DFT results

At the DFT (PBE) level, a 2D slab of Si₅GeAs₃P₃ shows a heat of formation of -0.1 eV/atom.